When TiHfCN [#123] is calculated with revPBE, the DOS near EF (about ±0.2 eV) is 0.299 states/eV per atom and the ⟨vF⟩ is 6.616 10⁵ m/s.
As measured, unstrained GaN (2H, P63mc) has a band gap of 3.4 eV. When GaN (-1.5% strain applied along the [0001] axis) is calculated with HSE06@PBE, the calculated Eg^dir is 3.251 eV.
When a nanosheet of HfVS4 (in-plane εxx = εyy = +4%) is calculated with DFT-PBEsol, the DOS near EF (about ±0.2 eV) is 0.599 states/eV per atom, the spin polarization near the Fermi level is 98.69 %, the maximum local spin moment is 1.021 μB, the energy difference ΔE with respect to the unstrained lattice is 27.29 meV per atom and the average in-plane stress σ2D (+ tensile, − compressive) is 3.113 N/m.
When Tm12Mn5Sb [#71] is calculated with DFT-PBE, the lattice constant a is 9.331 Å, the b lattice parameter is 9.486 Å and the c-axis length is 9.755 Å.
In the lab, Si (Fd-3m) shows a Young's modulus of 165 GPa and a longitudinal speed of sound of 8.43 km/s (approximate, anisotropic). In the lab, Si (cubic, Fd-3m) shows a Knoop hardness of 1150 kgf/mm² (298 K) and a transverse speed of sound of 5.3 km/s. In the lab, Si (diamond cubic, Fd-3m) shows a Poisson's ratio of 0.28 (300 K, (100) orientation). In the lab, Si (diamond, Fd-3m) shows a shear modulus of 67 GPa (298 K, in the (111) plane). When Si-III is calculated with DFT (LDA) (remark: doubtful), the G_VRH is 60.83 GPa, the VRH Young's modulus is 148.5 GPa, the VRH Poisson's ratio is 0.221, the hardness (Vickers, empirical estimate) is 9.186 GPa, the aggregate compressional wave velocity VP is 8.009 km/s and the isotropic aggregate VS is 4.795 km/s.
We ran PET-OMAD-S (machine-learned potential) on ScInN2 [#12] and found that its V/N is 11.9 Å³/atom.
We ran GW (G0W0 from PBE) on marcasite-type OsAs2 and found that its calculated Eg^dir is 1.283 eV.
When HfZr2N3 [#8] is calculated with DFT-r2SCAN, the lattice constant a is 12.23 Å, the b lattice parameter is 3.172 Å, the c-axis length is 7.754 Å, the mass density is 9.365 g/cc, the average nearest-neighbor distance ⟨dNN⟩ is 2.272 Å and the lattice angle β of the conventional cell is 108.2 °.
When rhombohedral Sb [#166] (under biaxial strain of -1% in the (0001) plane) is calculated with DFT-PBEsol, the energy difference ΔE with respect to the unstrained lattice is 1.979 meV per atom and the mean in-plane stress σ∥ (positive = tensile) is -0.993 GPa.
We ran DFT-r2SCAN on cristobalite-type BPO4 (-1.5% strain applied along the [110] axis) (remark: doubtful) and found that its hole effective mass mh* harmonically averaged over directions is 3.657 m0.
When LiCdH2 [#123] (P = 10 GPa) is calculated with DFT (LDA), the V/N is 9.5 Å³/atom.
When Nb6C5N [C2/m] is calculated with optB88-vdW, the calculated E_gap is 0.00 eV.
When TiSSe [#156] (same cell size and shape as ZrSSe) is calculated with DFT-HSE06, the calculated E_gap is 0.93 eV.
When Ti2PtCu [P4/mmm] is calculated with PET-OMat-S (machine-learned potential) (remark: without LO-TO splitting), the highest-frequency Γ mode without LO–TO splitting is 278 cm⁻¹.
We ran DFT-PBEsol on InYN2 [R3m] and found that its K0 is 122 GPa.
When K2Na2V2O7 [#194] is calculated with PBE+U, the maximum local spin moment is 0.000 μB.
We ran DFT-PBEsol on MgSnN2 [R3m] (+2% biaxial strain in the (11-20) plane) and found that its lowest Γ-point phonon frequency excluding acoustic modes (imaginary reported as negative) is 119.2 cm⁻¹.
We ran DFT-PBEsol on Sn5Si3 [P-43m] and found that its lattice constant a is 6.130 Å, its mass density is 4.886 g/cc and its average nearest-neighbor distance ⟨dNN⟩ is 2.638 Å.
When InAlSb2 [#115] is calculated with PBEsol+D3(BJ) (remark: without LO-TO splitting), the highest-frequency Γ mode without LO–TO splitting is 318 cm⁻¹.
When Ge2C [#227] is calculated with PET-OMAD-S (machine-learned potential), the heat of formation is 0.82 eV per atom.
We ran DFT-PBE on Hf3V2CN4 [#160] and found that its V/N is 10.8 Å³/atom.
Experimentally, GaAs (F-43m) has a shear modulus of 47 GPa (polycrystal, 298 K), a Poisson's ratio of 0.25 and a transverse speed of sound of 3.35 km/s (300 K). Experimentally, GaAs (cubic, F-43m) has a longitudinal speed of sound of 5.2 km/s. Experimentally, GaAs (zincblende, F-43m) has a Young's modulus of 120.4 GPa (isotropic polycrystal average). We ran GFN1-xTB (tight binding) on GaAs [P63/mmc] and found that its G_VRH is 16.79 GPa, its VRH Young's modulus is 46.40 GPa, its ΔE relative to the ZB phase is 254.7 meV per atom, its VRH Poisson's ratio is 0.381, its aggregate compressional wave velocity VP is 3.800 km/s and its isotropic aggregate VS is 1.665 km/s.
We ran DFT-PBE on Si2GeO6 [#5] (-1% strain applied along the [010] axis) and found that its electron effective mass is 0.55 m0.
When Ti2SiGe [C2/m] (+1.2% biaxial strain in the (001) plane) is calculated with DFT-PBE, the maximum distance from Ti to its first-shell neighbors is 3.140 Å and the ε⊥ (normal to the (001) plane) is -1.087 %.